Li23Zr12N23 [#157] by r2SCAN => density 4.32 g cm⁻³, ΔE vs. competing phases 31 meV per atom, crystal binding energy relative to isolated atoms 4.98 eV per atom
LaSCl(111) surface [#14] by r2SCAN+rVV10 => surface energy 0.52 J/m^2
AcAl2 [#191] by PBEsol => heat of formation -0.37 eV per atom
Na3SbS4 [C2] by LDA => magnetic moment per atom 0.00 Bohr magnetons per atom
Cs2Sr3Ti4O11F2 [#38] by r2SCAN+rVV10 => density 5.18 g cm⁻³, ΔE vs. competing phases 17 meV per atom, crystal binding energy relative to isolated atoms 6.12 eV per atom
Ag4Mg7Ga4SnSe16 [#1] by HSEsol => heat of formation -0.89 eV per atom
SbAs7O20 [#1] by r2SCAN => shear modulus μ 64 GPa, E 157 GPa
Li2Mg2Hg3Al2S9 [#8] by r2SCAN+rVV10 => magnetic moment per atom 0.00 Bohr magnetons per atom